Simulation summary

| Formula | System | Functional | Remark | Result |
|---|---|---|---|---|
| bare C54-TiSi2(001) | Ga atom (in C4H10Ga; bonded to 2 C, and to 2 Si and 2 Ti of the surface) of reacted GaEt3 (split into C4H10Ga (on Si and Ti) and C2H5 (on Si and Ti)), coverage 0.64 per nm² | RPBE ΔSCF on r2SCAN+rVV10 geometries | its lab check passed, but had no case like this; the thin slab distorts; the surface is metastable, as it has a lower form; its calibration, in a metal, may not carry over; other products may be lower | core-level Ga 2p3/2 binding energy (from the Fermi level, calibrated to one measured line) 1116.54 eV |
| an isolated pair of neutral Y and Xe atoms | lowest electronic state found, spin-unrestricted | scalar-relativistic MP2 | unlike r2SCAN's | net number of unpaired spins (1.5 Å apart) 1 |
| otherwise bare β2(2×4)-reconstructed GaAs(001) surface | reaction Cl* + H* → HCl(g) (recombinative desorption) at a threefold atom at the trench's edge and the dimer atom that it bears (Ga-Cl and As-H), surface supercell of 2.55 nm² | r2SCAN+rVV10 | - | Cl-H distance at the transition state (a bond that the reaction forms) 1.54 Å; As-H distance at the transition state (a bond that the reaction breaks) 1.85 Å; Ga-Cl distance at the transition state (a bond that the reaction breaks) 2.47 Å; lower bound on the transition state's imaginary frequency 565 cm-1 |
| wurtzite ZnO | oxygen divacancy (VO–VO), charge +1, spin 1/2, about C1 symmetry, nucleus: O with 4 Zn at 1.93 to 2.01 Å, 3.22 Å from the atom with the most spin | HSE | this charge is never the stable one | net p spin on the atom (in its PAW sphere) 0.020 electrons |
| Re at the Σ13 (431)[-111] symmetric tilt grain boundary in bcc Mo | solute coverage of one atom per 1.01 nm² | r²SCAN | this method missed its lab check | segregation energy from a substitutional site in bulk Mo (negative if bound) (most stable site) -0.36 eV |
| amorphous In-Zn-O with In:Zn = 2:1 | hydroxyl's O at interstitial H (charge +1) | LAK on r2SCAN geometries | such values missed their lab check; a learned potential made the glass; some sites include a lasting rearrangement of the glass | size of the quadrupole coupling C_Q of ¹⁷O (mean over 8 sites) 5.22 MHz; size of the quadrupole coupling C_Q of ¹⁷O (lowest of 8 sites) 3.82 MHz; size of the quadrupole coupling C_Q of ¹⁷O (highest of 8 sites) 5.85 MHz; scatter (1σ) of the size of the quadrupole coupling C_Q of ¹⁷O (over 8 sites) 0.73 MHz |
| gas-phase reaction V(O)H⁻ → VO⁻ + H | - | ωB97M-V//ωB97X-D3(BJ) | not checked against measurements | dissociation energy at 0 K 2.67 eV |
| reaction CH2(a) → CH(a) + H(a) on IrSi(011), Si termination, b < a < c axis convention | - | r2SCAN+rVV10//rev-vdW-DF2 | the same calculation in rev-vdW-DF2 missed its lab check | activation barrier from the adsorbed reactant 1.27 eV |
| α-Al2O3 | interstitial O (O_{i}), charge +2, spin 1, about C1 symmetry, nucleus: Al with 6 O at 1.77 to 1.94 Å, 1.87 Å from the atom with the most spin | DD-PBE0 on HSE06 geometries | a lower, rearranged state exists; the ground state is unsure; the sign means little, as η is near 1 | quadrupole coupling eQVzz/h of ²⁷Al 4.97 MHz |
| amorphous 4:2:3 indium-gallium-zinc oxide | O atom (bonded to 2 Ga and 1 Zn at 1.84 to 1.99 Å), non-defective cell, melt-quench realization 3 | r²SCAN | such values missed their lab check; a learned potential made the glass | quadrupole coupling C_Q of ¹⁷O 5.31 MHz; field-gradient asymmetry η 0.72 |
| amorphous InGaZnO4 | O atom (bonded to 1 In, 1 Ga and 2 Zn; 3.23 Å from the defect) at an O vacancy (charge 0; the missing O was bonded to 1 In and 2 Zn; nearest metals Zn at 1.9 Å, In at 1.9 Å, Zn at 2.3 Å, Ga at 2.8 Å and Ga at 3.0 Å) | HSE06 on r2SCAN geometries | such values missed their lab check; a learned potential made the glass | quadrupole coupling C_Q of ¹⁷O 3.94 MHz |
| m-HfO2 | N interstitial defect (N_{i}), total magnetic moment 1 μB for q = 0 and 0 μB for q = -1 | r²SCAN | the host also self-traps holes; such barriers missed their lab check, and real ones can be far lower | Marcus capture barrier (hole capture at charge -1) 0.02 eV |
| zinc blende GaN doped with 50% Er on the cation sites | stress-free, Ga24Er24N48 SQS supercell, one configuration | r2SCAN+rVV10 | - | effective coordination number of Ga 4.0; mean bond length of Ga 1.987 Å; effective coordination number of Er 4.0; mean bond length of Er 2.215 Å; effective coordination number of N 3.6; mean bond length of N 2.068 Å |
| dissociation of HfF3 into HfF2 and F in the gas phase | - | r2SCAN-D4//ωB97X-D3(BJ) | not checked against measurements; the spin-orbit correction may lower a closed shell slightly too much | bond dissociation energy at 0 K 6.95 eV |
| amorphous 1:3:6 indium-gallium-zinc oxide | In atom (neighbours O at 2.07, 2.07, 2.12, 2.13 and 2.20 Å; nearest metal Zn at 3.18 Å; 5.12 Å from the defect) at an O vacancy (charge +1; the missing O was bonded to 2 Ga and 1 Zn; nearest metals Ga at 1.1 Å, Ga at 2.1 Å, Zn at 2.4 Å, Zn at 3.1 Å and Zn at 3.6 Å) | HSE06 on r2SCAN geometries | a learned potential made the glass; this form is never the stable one in HSE06 | net s spin on the atom (in its PAW sphere) 0.001 electrons; net p spin on the atom (in its PAW sphere) 0.001 electrons; net d spin on the atom (in its PAW sphere) 0.001 electrons |
| perovskite SrTiO3 with 1 Hf for Ti in 4 formula units | (110) film at 0% biaxial strain, space group P1, pseudocubic axes a ≤ b | GGA-PBEsol | the same calculation in r2SCAN+rVV10 missed its lab check; for one orientation of the dopants; the cell is polar, so this may be a frozen ferroelectric's response; r2SCAN+rVV10 missed a lab check of how strain shifts anatase's soft mode; omits the quantum motion that keeps real SrTiO3 non-polar | soft-mode frequency along a 90 cm-1; soft-mode frequency along b 32 cm-1; soft-mode frequency along c 221 cm-1; soft-mode share of the ionic permittivity along a 0.12; soft-mode share of the ionic permittivity along b 0.16; soft-mode share of the ionic permittivity along c 0.38 |